Calculated properties

According to DFT-PBE, low cristobalite (silicon(IV) oxide) has an energy relative to the P3221 structure of -7.69 meV/atom.
At the SevenNet-l3i5 (machine-learned potential) level, fluorite-type SnO2 [Fm-3m] shows an energy relative to the P3221 structure of -74.56 meV/atom.
At the PET-MAD-S 1.6 (machine-learned potential) level, trigonal Se [P3121] (remark: doubtful: it includes the strain energy of another functional's geometry) shows an energy relative to the P3221 structure of -0.28 meV/atom.
According to WC, cinnabar mercury(II) telluride [P3₁21] (remark: doubtful: it includes the strain energy of another functional's geometry) has an energy relative to the P3221 structure of -0.40 meV/atom.
At the DFT-PBE level, rutile germanium(IV) oxide (remark: doubtful: it includes the strain energy of another functional's geometry) shows an energy relative to the P3221 structure of -3.79 meV/atom.
According to DFT (LDA), beta-HgS [F-43m] has an energy relative to the P3221 structure of 42.20 meV/atom.